Computed values

* yttrium on the boron site in freestanding monolayer h-BN: HSE (remark: the electrons may not be bound; such values missed their lab check) (0/-) charge transition level above the VBM 4.75 eV, vacuum-referenced (0/-1) charge transition level -1.82 eV
* a-InZnO (In:Zn = 1:1), O atom (bonded to 1 In and 3 Zn; 3.06 Å from the defect) at an O vacancy (charge 0; the missing O was bonded to 3 In; nearest metals In at 2.0 Å, In at 2.3 Å, In at 2.6 Å, Zn at 3.2 Å and Zn at 3.3 Å): r²SCAN (remark: not checked against measurements; a learned potential made the glass; it may ionize in a larger cell; with the core hole its sign may differ) initial-state O 1s core-level binding energy shift relative to the O average in the defect-free film 0.13 eV, defect-induced initial-state shift in the O 1s binding energy of the same atom 0.35 eV
* clean (-111) face of HfO2 in the monoclinic phase, surface Hf atom (bonded to 6 O, and to Cl of the adsorbate; 1.3 Å below the adsorbate-free surface's top heavy atom; one of 3 alike) beside reacted SiMe2Cl2 (split into C2H6ClSi (on Hf and O) and Cl (on Hf)), coverage 0.76 × 10¹⁴ cm⁻²: PBEsol ΔSCF on r²SCAN+rVV10 geometries (remark: its lab check passed, but had no case like this; its calibration, in a metal, may not carry over; other products may be lower; less sure for a transition metal in a compound) Hf 4f7/2 binding energy (referenced to the vacuum level of the adsorbate-free surface, calibrated to one measured line) 21.37 eV
* AlH(CH3)2* + NiCl2* → AlH(CH3)2Cl* + NiCl* step on the (10-11) surface of Ni2Al3 with Al termination: r²SCAN+rVV10//rev-vdW-DF2 (remark: the same calculation in rev-vdW-DF2 missed its lab check) barrier height from the separately adsorbed reactants 0.34 eV
* alpha-Al2O3, molybdenum on the aluminum site (Mo_Al), charge +1, spin 1, about C1 symmetry, nucleus: Mo with 6 O at 1.94 to 2.05 Å, part of the defect and with the most spin: DD-PBE0 on HSE06 geometries local spin population from Voronoi analysis 1.591 electrons
* amorphous 5:1:6 indium-gallium-zinc oxide, O atom (bonded to 2 In and 2 Zn; 2.80 Å from the defect) at an O vacancy with one H 2.7 Å away (charge -1; as H on metal; the missing O was bonded to 1 In and 3 Zn; the metals nearest to the vacant site are Zn at 1.6 Å, Zn at 1.8 Å, In at 2.0 Å, Zn at 2.2 Å and Zn at 3.1 Å): LAK on r²SCAN geometries (remark: such values missed their lab check; a learned potential made the glass; it may ionize in a larger cell; metals trap two of the electrons, and in HSE06 such forms are almost never as stable as charge +1) C_Q(¹⁷O) -2.98 MHz
* wurtzite ZnO [P6_3mc], missing oxygen atom complexed with silicon on the zinc site (v_O–Si_Zn), total spin moment of 1 μB in the +3 charge state and 0 μB in the +2 charge state: DD-r²SCAN (remark: one charge is never the lowest (negative U); the pair isn't bound at some charges; such values missed their lab check) ΔE_rel at q = +3, initial geometry q = +2 1.12 eV, Huang–Rhys factor on the q = +3 potential energy surface, starting from the q = +2 structure 60, effective harmonic phonon energy of the q = +3 potential energy curve in the +3/+2 configuration coordinate diagram 16 meV, ΔE_rel at q = +2, initial geometry q = +3 0.99 eV, Huang–Rhys factor on the q = +2 potential energy surface, starting from the q = +3 structure 39, effective harmonic phonon energy of the q = +2 potential energy curve in the +3/+2 configuration coordinate diagram 22 meV
* a-InZnO (In:Zn = 1:5), O atom (bonded to 2 In and 2 Zn; 2.42 Å from the defect) at an O vacancy (charge +2; the missing O was bonded to 2 In and 2 Zn; nearest metals In at 2.2 Å, Zn at 2.2 Å, In at 2.4 Å, Zn at 2.5 Å and Zn at 3.2 Å): r²SCAN (remark: not checked against measurements; a learned potential made the glass; the structure isn't a minimum in HSE06; without the cell's charged background, about 0.2 eV higher per unit of positive charge; with the core hole its sign may differ) initial-state O 1s core-level binding energy shift relative to the O average in the defect-free film 0.26 eV, defect-induced initial-state shift in the O 1s binding energy of the same atom 0.52 eV
* dimerized silicon (100)-(2×1) with one Si–H bond per dimer atom, reaction Si-H* + Y(MeCp)3 → Si-Y(MeCp)2* + MeCpH (ligand exchange on a hydrogen-ended surface), simulation cell of area 1.18 nm²: RPBE//r²SCAN+rVV10 (remark: not checked against measurements) energy barrier relative to the adsorbed reactants 1.38 eV, energy of the activated complex with the isolated reactants taken as zero 2.04 eV, transition-state energy relative to the adsorbed products 0.09 eV, overall barrier Eb (biggest climb from any state to a downstream state, up to and including desorption) 2.04 eV
* cubic NiAl [Pm-3m], random distribution of Ge on the Al sublattice, Al-site fraction 24%, overall site fraction 11.8/100: GGA-PBEsol d_min(Ge–Ge) 2.91 angstrom, shortest Ge–Al distance 2.78 angstrom, shortest Ge–Ni distance 2.40 angstrom, d_min(Al–Al) 2.77 angstrom, shortest Al–Ni distance 2.43 angstrom, d_min(Ni–Ni) 2.70 angstrom
* the reaction RuF5* → RuF4* + F* on Al-terminated RuAl(100) precovered with 22.3 Ru per nm², 1.07 nm² cell: rev-vdW-DF2 (remark: this method missed its lab check on clean surfaces' barriers; the layer rearranges into a lower form than its reference; an adsorbed state may be short-lived; it may split as it lands; the layer has a lower arrangement that the search missed; counts from the reactant's rearranged layer; the layer is metastable; further bonds break past the saddle) ETS − EIS, with the adsorbed reactant as initial state 0.86 eV
* Hf on Al's site near the interface of amorphous HfO2 on amorphous Al2O3, 0.4 Å into the amorphous Al2O3 from interface 1, at a site bonded to 5 O: r²SCAN (remark: one site in one model; the glass itself may hold the carrier; not converged with the cell's size; the same calculation in HSE06 missed its lab check) E(+1/0) − EV, with EV of amorphous HfO2 3.64 eV, E(0/-1) − EV, with EV of amorphous HfO2 3.75 eV
* bare RuO2(110), ordered monolayer of the thiol C4H10S (R-SH → RS* + H*, R = butyl, H* on a surface anion), 5.1 molecules per nm², 2 per cell: rev-vdW-DF2 (remark: r2SCAN+rVV10's magnetism here may be an artefact; without spin, though the layer may be magnetic) count of tail torsion angles in the gauche state 0 per cell, average number of molecule–surface bonds 1 per molecule, mean d(S_mol–Ru_surf) 2.32 angstrom
* a-InGaO (In:Ga = 2:1), In atom (bonded to 5 O at 2.07 to 2.22 Å), quenched sample no. 3, free of defects: LAK on r²SCAN geometries (remark: such values missed their lab check, which had only other elements; a learned potential made the glass) indium-115 quadrupolar coupling C_Q -160 MHz
* hydroxylated (0001) surface of α-quartz SiO2 (geminal silanols, 9.7 OH/nm²), ordered monolayer of the aminosilane C10H16F9NSi (O-H* + R-SiMe2(NMe2) → O-SiMe2R* + HNMe2, R = 1H,1H,2H,2H-perfluorohexyl): rev-vdW-DF2 (remark: this kind of calculation missed its lab check) grafting density σ with minimum energy per molecule (σ = 1.95, 2.44 or 3.25) 1.95 molecules/nm²
* C-type Y2O3, titanium on the yttrium site (Ti_Y), charge 0, spin 1/2, on the Y site with 6 O at a mean 2.28 Å, about S6 symmetry, nucleus: Y with 6 O at 2.25 to 2.32 Å, 3.46 Å from the atom with the most spin, mean of 6 alike: PBEsol on HSE06 geometries local spin population from Voronoi analysis 0.002 electrons